Simulation summary

formula  space group  system  theory  remark  enthalpy of formation [eV/atom]
HfZrFe$_{7}$  Cm, No. 8  (1,1) superlattice  mBEEF  doubtful: it includes the strain energy of another functional's geometry  -0.16
CaRhSi  P4/nmm, No. 129  -  SG4  -  -0.86
SnSiO$_{4}$  I-4m2, No. 119  -  SevenNet-l3i5 (machine-learned potential)  -  -1.90
ScTiCuAl3  P3m1  1 + 1 superlattice  r²SCAN  -  -0.42